With r²SCAN+rVV10, we obtain for monoclinic C14H17NO2 (space group P2_1) a N 2p orbital occupancy per atom of 3.5 and a N 2p-band center vs. VBM (occupied states) of -4.79 eV.

Calculations on orthorhombic Cu14PdMn (space group Amm2) with DFT (r2SCAN) yield a Mn 3d orbital occupancy per atom of 5.6, a Mn 3d-band center vs. EF (occupied states) of -3.41 eV, a Pd 4d orbital occupancy per atom of 9.5, a Pd 4d-band center vs. EF (occupied states) of -3.59 eV, a Cu 3d orbital occupancy per atom of 9.8 and a Cu 3d-band center vs. EF (occupied states) of -2.98 eV.

With DFT (r2SCAN), we obtain for CeCo9Ge4 (space group I4/mcm) a Ce 5d orbital occupancy per atom of 2.4, a Ce 5d-band center vs. EF (occupied states) of -2.89 eV, a Ce 4f orbital occupancy per atom of 1.2, a Ce 4f-band center vs. EF (occupied states) of -0.40 eV, a Co 3d orbital occupancy per atom of 7.8 and a Co 3d-band center vs. EF (occupied states) of -2.44 eV.

With r²SCAN+rVV10, we obtain for orthorhombic silver indium telluride (AgInTe2) (space group Pna2_1) an Ag 4d orbital occupancy per atom of 9.9, an Ag 4d-band center vs. VBM (occupied states) of -3.84 eV, an In 5s orbital occupancy per atom of 1.1, an In 5s-band center vs. VBM (occupied states) of -6.24 eV, an In 5p orbital occupancy per atom of 1.7 and a Te 5s orbital occupancy per atom of 1.7.

Calculations on trigonal Cs3TlSe2O8 (space group P-3m1) with DFT (r2SCAN) yield a Cs 5p orbital occupancy per atom of 5.9, a Cs 5p-band center vs. VBM (occupied states) of -6.11 eV, a Tl 6s orbital occupancy per atom of 1.8, a Tl 6s-band center vs. VBM (occupied states) of -2.22 eV, a Tl 6p orbital occupancy per atom of 0.5 and a Tl 6p-band center vs. VBM (occupied states) of -4.20 eV.

With r²SCAN+rVV10, we obtain for monoclinic diphosphorus triselenide (P2Se3) (space group P2_1/c) a P 3p orbital occupancy per atom of 3.0, a Se 4p orbital occupancy per atom of 4.2 and a Se 4p-band center vs. VBM (occupied states) of -2.72 eV.

With r²SCAN+rVV10, we obtain for LiPbSb (space group P4/nmm) a Pb 6s orbital occupancy per atom of 1.9, a Pb 6s-band center vs. VBM (occupied states) of -8.11 eV, a Pb 6p orbital occupancy per atom of 2.1, a Sb 5s orbital occupancy per atom of 1.7, a Sb 5s-band center vs. VBM (occupied states) of -8.93 eV and a Sb 5p orbital occupancy per atom of 3.9.

With r²SCAN+U+rVV10, we obtain for monoclinic CuSb2Xe2F16 (space group P2_1/c) a Cu 3d orbital occupancy per atom of 9.0, a Cu 3d-band center vs. VBM (occupied states) of -2.84 eV, a Sb 5s orbital occupancy per atom of 0.6, a Sb 5s-band center vs. VBM (occupied states) of -7.83 eV, a Sb 5p orbital occupancy per atom of 0.8 and a Sb 5p-band center vs. VBM (occupied states) of -4.54 eV.

Calculations on monoclinic Sn3AuBa3 (space group C2/m) with DFT (r2SCAN) yield a Ba 5p orbital occupancy per atom of 6.0, a Ba 5p-band center vs. EF (occupied states) of -13.89 eV, an Au 5d orbital occupancy per atom of 9.8, an Au 5d-band center vs. EF (occupied states) of -4.28 eV, a Sn 5s orbital occupancy per atom of 1.6 and a Sn 5s-band center vs. EF (occupied states) of -6.95 eV.

Calculations on monoclinic AlCe3 with DFT (r2SCAN) yield a Ce 5d orbital occupancy per atom of 2.4, a Ce 5d-band center vs. EF (occupied states) of -1.43 eV, a Ce 4f orbital occupancy per atom of 1.1, a Ce 4f-band center vs. EF (occupied states) of -0.47 eV, an Al 3p orbital occupancy per atom of 1.8 and an Al 3p-band center vs. EF (occupied states) of -1.52 eV.

With DFT (r2SCAN), we obtain for tetragonal Mo4WNb5 (space group P4/mmm) a Nb 4d orbital occupancy per atom of 4.2, a Nb 4d-band center vs. EF (occupied states) of -2.11 eV, a W 5d orbital occupancy per atom of 4.9, a W 5d-band center vs. EF (occupied states) of -2.08 eV, a Mo 4d orbital occupancy per atom of 5.3 and a Mo 4d-band center vs. EF (occupied states) of -1.99 eV.

Calculations on C16H6F4N4 (space group P21/c) with r²SCAN+rVV10 yield a C 2p orbital occupancy per atom of 2.6, a C 2p-band center vs. VBM (occupied states) of -5.03 eV, a H 1s orbital occupancy per atom of 0.6, a H 1s-band center vs. VBM (occupied states) of -7.34 eV, a N 2p orbital occupancy per atom of 3.3 and a N 2p-band center vs. VBM (occupied states) of -5.11 eV.

With DFT (r2SCAN), we obtain for sulfohalite (Na6S2O8ClF) a S 3p orbital occupancy per atom of 1.2, a S 3p-band center vs. VBM (occupied states) of -5.78 eV, a Cl 3p orbital occupancy per atom of 5.8, a Cl 3p-band center vs. VBM (occupied states) of -1.56 eV, an O 2p orbital occupancy per atom of 5.0 and an O 2p-band center vs. VBM (occupied states) of -2.44 eV.

Calculations on tetragonal GaZn3Cu4La2 (space group P-4m2) with DFT (r2SCAN) yield a La 5d orbital occupancy per atom of 2.5, a La 5d-band center vs. EF (occupied states) of -2.27 eV, a La 4f orbital occupancy per atom of 0.2, a La 4f-band center vs. EF (occupied states) of -1.71 eV, a Cu 3d orbital occupancy per atom of 9.7 and a Cu 3d-band center vs. EF (occupied states) of -3.20 eV.

Calculations on K2TcI4Cl2 (space group C2/m) with r²SCAN+rVV10 yield a K 3p orbital occupancy per atom of 6.0, a K 3p-band center vs. VBM (occupied states) of -13.14 eV, a Tc 4d orbital occupancy per atom of 5.4, a Tc 4d-band center vs. VBM (occupied states) of -3.05 eV, an I 5p orbital occupancy per atom of 5.4 and an I 5p-band center vs. VBM (occupied states) of -1.68 eV.

Calculations on triclinic Fe2V4Zr3 (space group P-1) with DFT (r2SCAN) yield a Zr 4d orbital occupancy per atom of 3.2, a Zr 4d-band center vs. EF (occupied states) of -1.58 eV, a V 3d orbital occupancy per atom of 3.9, a V 3d-band center vs. EF (occupied states) of -1.44 eV, a Fe 3d orbital occupancy per atom of 6.8 and a Fe 3d-band center vs. EF (occupied states) of -2.37 eV.